Crystal  System  Method  Remark  Core-level In 3d binding-energy shift (relative to its element's mean in the defect-free film) [eV]
a-In–Ga–Zn–O with cation ratio In:Ga:Zn = 10:1:1  In atom (neighbours O at 2.12, 2.18, 2.19, 2.19 and 2.44 Å; H at 1.78 Å; nearest metal Ga at 3.19 Å; 1.78 Å from the defect) at interstitial H (charge -1; as H on metal; nearest metals In at 1.8 Å, In at 2.0 Å, Ga at 3.2 Å, In at 3.3 Å and Zn at 3.5 Å)  r2SCAN ΔSCF  not checked against measurements; a learned potential made the glass; usually not the lowest form at this charge; without the cell's charged background, about 0.2 eV higher per unit of positive charge  -0.28
a-In–Ga–Zn–O with cation ratio In:Ga:Zn = 3:2:1  In atom (neighbours O at 2.06, 2.07, 2.10 and 2.15 Å; H at 1.87 Å; nearest metal In at 3.32 Å; 1.87 Å from the defect) at an O vacancy holding one H (charge -1; as H on metal; the missing O was bonded to 3 In and 1 Ga; nearest metals Ga at 1.6 Å, In at 1.7 Å, In at 2.3 Å, In at 2.5 Å and Ga at 3.7 Å)  LAK ΔSCF on r2SCAN geometries  not checked against measurements; a learned potential made the glass; it may ionize in a larger cell; metals trap two of the electrons, and in HSE06 such forms are almost never as stable as charge +1; without the cell's charged background, about 0.2 eV higher per unit of positive charge  -0.08